Compound; Space group; Case; Functional; Remark; Result; lab value
AlCoRu; No. 63; (001) surface, 4.2 Å thick film; DFT-PBEsol; -; γ_surf 2.07 J m⁻²; -
FeMnP2Te6; No. 146; ultrathin sheet, 1 monolayer; DFT (LDA); doubtful; work function 4.81 eV; -
hexagonal CdTe; -; (11-20) surface, 7.0 Å thick film; DFT-PBEsol; -; electron affinity (EA) 3.81 eV; CdTe (zinc blende, F-43m): electron affinity = 4.3 eV
LiCsTeO4; No. 82; (100) surface, 6.0 Å thick film; HSE06@PBE; -; valence band maximum below the vacuum level 7.66 eV; -
FeNi; No. 166; (11-20) surface, 7.4 Å thick film; EAM (force field); -; γ_surf 1.85 J m⁻²; -
PdK2H4; No. 139; neutral Pd monovacancy (VPd), 35-atom supercell, referenced to the pure elements; DFT-PBEsol; -; energy of formation 1.27 eV; -
Al13Os4; C2/m; Ga substituting for Al (site 7 of 7), 3.85% Ga; DFT-r2SCAN; -; "unit-cell parameter a 17.57 Å; b-axis length 4.210 Å; c-axis length 7.796 Å; average distance from the impurity site to the 12 nearest atoms 2.745 Å; volume change per atom 0.046 %"; -
ZrHfO4; No. 119; -; vdW-DF-C09; -; computed band gap 3.89 eV; -